Calculated properties

With r²SCAN, we obtain for SrNiGaGe2 (I4mm) (at the lattice parameters of SrNiSnGe2) a theoretical band gap of 0.00 eV.
With LDA, we obtain for ordered Cs$_{0.2}$Rb$_{0.4}$K$_{0.4}$H (C2/m) a volume of 22.6 Å³/atom.